DFT results

* Ba2MnO3 [P-3m1], at 4 GPa: LDA+U magnetization M 0.83 μ_B/atom
* RhMnSe4 [C2/m]: rev-vdW-DF2 magnetization M 0.44 μ_B/atom
* Co2Ag2Ru3 [Cm]: HSE06 (remark: doubtful: it relaxed to a cell whose proportions differ from the given one's by over 8%) magnetization M 1.34 μ_B/atom
* FeB-type manganese monoboride, +−+− spin arrangement: LDA magnetization M 0.00 μ_B/atom [expt.: MnB (FeB type, Pnma): saturation moment per atom = 0.915 μB]
* Hf2ZrCo3 [P4/mmm]: HSEsol (remark: doubtful) magnetization M 0.48 μ_B/atom
* SSe7TiV3 [Pm, no. 6]: rev-vdW-DF2 magnetization M 0.24 μ_B/atom
* U2Co3Si [P63/mmc]: OFR2 magnetization M 0.07 μ_B/atom
* MnNi4 [I4/m, no. 87]: PBEsol magnetization M 1.11 μ_B/atom [expt.: Ni0.8Mn0.2 (alloy): saturation moment per atom = 0.43 μB (96 K, at elevated temperature, not extrapolated to 0 K, magnetization)]
* MnTe [F-43m]: PBEsol magnetization M 2.43 μ_B/atom
* W3VO8 [Pm], on the lattice of Ti3VO8: PBEsol magnetization M 0.08 μ_B/atom
* Co2Ga2IrNi3 [P-4m2, no. 115]: BEEF-vdW magnetization M 0.54 μ_B/atom
* Cs2IrF6 [P-3m1]: HSE06 magnetization M 0.11 μ_B/atom
* Al4CoFeO8 [F-43m, no. 216]: PBEsol (remark: not the ground state) magnetization M 0.50 μ_B/atom
* tetramanganese nitride [Pm-3m, no. 221]: MS1 magnetization M 1.99 μ_B/atom [expt.: saturation moment per atom = 0.2 μB]
* AlCo5 [P-62m, no. 189]: PBEsol magnetization M 1.10 μ_B/atom
* ordered CdMnS0.5Se1.5 [P1, no. 1], +2.4% axial strain in the [001] direction: HSE06 magnetization M 0.00 μ_B/atom